tetragonal (P42/nmc) phase of Hf0.5Zr0.5O2 doped with Sr on 3.12% of cation sites, with 1.56% of the O sites vacant for charge compensation, clamped to the polar phase's (001) plane at +1% biaxial strain, in its own lowest orientation, one quasi-random Zr16Hf15SrO63 cell / DFT (LDA) (remark: the same calculation in r2SCAN+rVV10 missed its lab check; the tetragonal cell is distorted, and is tetragonal only on average) / total energy difference with respect to the Pca2_1 ferroelectric film 31.7 meV per formula unit
amorphous Ga2O3, Ga atom (bonded to 5 O; 3.42 Å from the defect) at an O vacancy holding one H (charge -1; as H on metal; the missing O was bonded to 3 Ga; nearest metals Ga at 1.4 Å, Ga at 1.5 Å, Ga at 2.6 Å, Ga at 2.8 Å and Ga at 3.4 Å) / HSE06 on r2SCAN geometries (remark: such values missed their lab check; a learned potential made the glass; the structure isn't a minimum in HSE06; metals trap two of the electrons) / ⁷¹Ga QCC (C_Q) -9.4 MHz
disilicon dinitride oxide (Cmc21, no. 36), H–Al defect pair (H_{i}–Al_{Si}), in its lowest form at each charge / DFT (r2SCAN) (remark: the pair may not be bound; not checked against measurements) / V_rel (q = -2, E_F = VBM) 13.8 Å^3 / ΔV_rel (q = -2, E_F = E_C) -7.4 Å^3 / strain derivative of the defect formation energy, dE_f/dε, for biaxial tension in the (001) plane, q = -2, E_F at the VBM -169 meV/% / formation energy strain slope, uniaxial tension ∥ [100], q = -2, E_F − E_VBM = 0 -105 meV/%
amorphous Ga-Zn mixed oxide with a molar Ga-to-Zn ratio of 1:1, Zn atom (bonded to 4 O; 3.98 Å from the defect) at interstitial H (charge -1; as H on metal; nearest metals Zn at 1.6 Å, Zn at 1.7 Å, Ga at 2.8 Å, Ga at 3.3 Å and Zn at 3.4 Å) / DFT (r2SCAN) (remark: not checked against measurements; a learned potential made the glass; usually not the lowest form at this charge; includes a lasting rearrangement of the glass; without the cell's charged background, about 0.2 eV higher per unit of positive charge; with the core hole its sign may differ) / initial-state Zn 1s core-level binding energy shift relative to the Zn average in the defect-free film -0.52 eV / ΔE_B(Zn 1s, initial state) with respect to the same site in the defect-free cell -0.58 eV
amorphous Ga-Zn mixed oxide with a molar Ga-to-Zn ratio of 1:2, Zn atom (bonded to 4 O at 1.90 to 2.23 Å), defect-free, quenched sample 6 / HSE06 on r2SCAN geometries (remark: such values missed their lab check; a learned potential made the glass) / ⁶⁷Zn NMR quadrupolar coupling parameter C_Q 38.0 MHz
3C-SiC (F-43m), Zn on Si's site, net spin 3 μB at charge +1 and 2 μB at charge 0 / DD-r2SCAN (remark: such values missed their lab check) / full width at half maximum of the emission band at 0 K for electron capture at charge +1 0.35 eV
elemental rhodium (Fm-3m, no. 225), vacancy–C defect pair (V_{Rh}–C_{i}) / LAK + defect scattering theory / dρ_0/dc (c → 0) 4.12 μΩ cm per at.%
single O vacancy in the near-interface region of an amorphous Al2O3/(-201)-oriented β-Ga2O3 structure, 3.7 Å into the amorphous Al2O3 from interface 1, at a site bonded to 3 Al / DFT (r2SCAN) (remark: one site in one model; one charge is only metastable; a lower structure may be missing; the same calculation in HSE06 missed its lab check) / (+2/+1) trap energy level above the β-Ga2O3 valence band (E_T − E_V) 3.38 eV / (+2/0) trap energy level above the β-Ga2O3 valence band (E_T − E_V) 3.33 eV
gallium monophosphide, Ti on the Ga site, net spin 0 μB at charge +1 and 1 μB at charge 0 / HISS + one-dimensional multiphonon theory with HSE06 coupling (remark: other routes probably dominate; depends on where the coupling is taken; such values missed their lab check badly, and real capture can be far faster) / direct non-radiative multiphonon capture cross-section for holes at 300 K, defect initially in charge state 0 1.8e-19 cm²
amorphous In2O3, O atom (bonded to 4 In; 2.70 Å from the defect) at an O vacancy holding two H (charge 0; as two H on metals; the missing O was bonded to 4 In; nearest metals In at 2.0 Å, In at 2.2 Å, In at 2.3 Å, In at 2.4 Å and In at 3.3 Å) / DFT (r2SCAN) (remark: such values missed their lab check; a learned potential made the glass) / ¹⁷O NMR quadrupolar coupling parameter C_Q -1.79 MHz / asymmetry η_Q of the quadrupole coupling tensor 0.88
rutile GeO2 (P42/mnm), Fe on Ge's site, net spin 3 μB at charge +1 and 2 μB at charge 0 / HISS (remark: such values missed their lab check) / Franck–Condon relaxation energy in charge state +1 after a vertical transition from charge state 0 0.67 eV / S (q = +1, from the q = 0 geometry) 10 / effective vibrational energy ħΩ of the charge +1 state along the +1/0 configuration coordinate 51 meV / Franck–Condon relaxation energy in charge state 0 after a vertical transition from charge state +1 0.70 eV / S (q = 0, from the q = +1 geometry) 11 / effective vibrational energy ħΩ of the charge 0 state along the +1/0 configuration coordinate 54 meV
alpha-aluminum(III) oxide, vacancy–Ga defect pair (V_{Al}–Ga_{Al}), charge -2, spin 1/2, about C1 symmetry, nucleus: O with 4 Al at 1.86 to 2.04 Å, 2.48 Å from the atom with the most spin / PBEsol on HSE06 geometries / isotropic hyperfine parameter a for ¹⁷O -11.1 MHz / uniaxial hyperfine constant b of the oxygen-17 nucleus (A∥ = a + 2b) -22.8 MHz / C_Q(¹⁷O) -1.01 MHz / net unpaired spin inside the atomic Voronoi polyhedron 0.140 electrons
α-quartz SiO2 (P3221), C on O's site next to F on O's site, net spin 0 μB at charge +1 and 1 μB at charge 0 / HISS (remark: such values missed their lab check) / full width at half maximum of the emission band at 0 K for electron capture at charge +1 0.68 eV / 0 K emission peak width (FWHM) for capture of a VBM hole by the 0 charge state 0.63 eV
fluorinated m-HfO2(-111) with 18.3 F/nm², ligand transfer F* + SiF2Cl2 → Cl* + SiF3Cl, which hands Cl to a top Hf atom (originally bonded to 5 F and 3 O), 1.31 nm² cell / r2SCAN+rVV10 (remark: the starting site has a lower form; the surface is metastable, as it has a lower form) / chlorine-hafnium distance in the transition-state geometry, for the bond that forms 2.73 angstrom / silicon-fluorine distance in the transition-state geometry, for the bond that forms 1.79 angstrom / silicon-chlorine distance in the transition-state geometry, for the bond that breaks 2.29 angstrom / fluorine-hafnium distance in the transition-state geometry, for the bond that breaks 2.12 angstrom / lower bound on the barrier's imaginary frequency along the reaction coordinate at the transition state 77 1/cm
Br-terminated Si(100)-(2×1) (one Br per dimer atom), one impact of a neutral 25 eV Ar atom, incident along the normal, aimed at a point 0.1 Å from the middle of the widest gap between the top atoms, on a line that passes 1.90 Å from Si 1.2 Å below the top and 0.15 Å from Si 2.5 Å below the top, slab at 0 K, at the moment of the greatest force on the projectile / RPBE on r2SCAN geometries (remark: not checked against measurements; one trajectory, not a mean) / relative potential energy (reference: substrate at rest, projectile far from the surface) 14.31 eV
molybdenum hemicarbide (Pbcn, no. 60), vacancy-mediated Si diffusion, on Mo's site, paired with a vacancy of Mo, axes a < c < b / PBEsol on r2SCAN geometries (remark: the same calculation in r2SCAN missed its lab check) / activation energy of diffusion at a fixed vacancy concentration 2.34 eV
ferroelectric orthorhombic (Pca2_1) Hf0.5Zr0.5O2(001) sandwiched between RuAl(110) electrodes under short-circuit conditions, 8 cation planes thick, ordered alloy, CsCl-type RuAl strained to fit the film, abrupt single-domain model, polarization counted from cubic fluorite, with 1/2 O added for each outermost cation at its top interface, polarized away from the top interface, at the interface that the polarization points toward / r2SCAN+rVV10 (remark: not checked against measurements; the film reconstructed here) / number of contacts from film O to electrode Al, normalized by interface area 5.0 per nm² / minimum distance between O in the film and Al in the electrode 1.83 angstrom / mean contact distance d(O_film–Al_electrode) 1.92 angstrom / number of contacts from film O to electrode Ru, normalized by interface area 7.6 per nm² / minimum distance between O in the film and Ru in the electrode 2.16 angstrom / mean contact distance d(O_film–Ru_electrode) 2.32 angstrom
diamond(100)-(2×1), with one H on each dimer atom, etch step (*C)2(*CH)CH + HCl(g) → (*C)2CHCl + *CH2 (HCl breaking the C-C dimer bond), 1.01 nm² cell / r2SCAN+rVV10 (remark: this method missed its lab check on barriers; a higher saddle may lie on the way; the saddle covers only a later part of the step; the saddle covers only part of the step) / reverse barrier 0.36 eV
the aqueous conversion of [Fe(C7H6N2)(H2O)5]³⁺ (octahedral, sextet, ligand bound by 1 ring N, protonated at ring N) to [Fe(C7H6N2)(H2O)6]³⁺ (pentagonal bipyramidal, sextet, ligand bound by 1 ring N, protonated at ring N), balanced by liquid water; ligand, in any protonation state: benzimidazole / PBE0-D3(BJ)/SMD//B3LYP-D4 with no outer waters (remark: not checked against measurements) / change in standard Gibbs free energy at 25 °C 51.7 kJ/mol
wurtzite AlN (P63mc), Li on Al's site next to Sc on Al's site, charge -1, spin 1/2, about Cs symmetry, nucleus: Al with 4 N at 1.88 to 1.91 Å, 2.92 Å from the atom with the most spin / PBEsol on HSE06 geometries / aluminum-27 nuclear quadrupole coupling eQV_zz/h 2.03 MHz / net unpaired spin inside the atomic Voronoi polyhedron 0.000 electrons
amorphous In-Zn mixed oxide with a molar In-to-Zn ratio of 2:1, H on metal at interstitial H (charge -1) / HSE06 on r2SCAN geometries (remark: such values missed their lab check, which had only other elements; a learned potential made the glass; some sites may ionize in a larger cell; some sites aren't minima in HSE06; some sites include a lasting rearrangement of the glass; most sites probably have a lower form) / ⟨abs(C_Q)⟩ of ²H over 4 sites bonded to 2 Zn 0.059 MHz
the reaction CH3CH2OH* → CH3CH2O* + H* on Ru(0001) precovered with 2.9 CH2CHCH2 per nm², 1.02 nm² cell / rev-vdW-DF2 (remark: this method missed its lab check on clean surfaces' barriers) / activation energy from the adsorbed reactant 0.50 eV / reverse activation barrier from the separately adsorbed products 1.25 eV
hydrogen-passivated Si0.5Ge0.5(100)-2×1 surface with a single H bonded to every dimer atom, etch step (*Ge)(*Si)(*SiH)GeH + H2O(g) → (*Ge)(*SiH)GeH(OH) + *SiH (H2O breaking the Ge-Si back bond), at the Ge that starts bonded to H at 1.54, Si at 2.40, Si at 2.46 and Ge at 2.44 Å, whose 2.40 Å bond breaks, 1.22 nm² cell / transition-state theory on rev-vdW-DF2//r2SCAN+rVV10 (remark: r2SCAN+rVV10 missed its lab check on barriers; one random arrangement of the alloy) / log10 reaction rate (s⁻¹ per free site, from gas, 1 Torr, 25 °C) -22.9 / log10 reaction rate (s⁻¹ per free site, from gas, 1 Torr, 250 °C) -12.1 / log10 reaction rate (s⁻¹ per free site, from gas, 1 Torr, 600 °C) -6.2 / log10 of the rate constant in s⁻¹ for reaction from the adsorbed state at 25 °C -16.8 / log10 of the rate constant in s⁻¹ for reaction from the adsorbed state at 250 °C -4.9
amorphous Si3N4 with surface NH2 (4.3 nm⁻²) and NH (4.3 nm⁻²), band of the symmetric N-C stretch of CH3 bonded to N (mixed with the rock of CH3 bonded to N; the higher in wavenumber of 2 such; 2 modes per cell) at the reacting site after the step N-H* + Hf(NMe2)4 → N-Hf(NMe2)3* + HNMe2, 1.2 nm² cell / DFT (PBEsol) (remark: not checked against measurements; one small patch, and a learned potential made the glass; the product may have lower forms; rough, from few k-points) / absolute IR intensity A per cell (E ∥ surface, both directions summed) 190 km/mol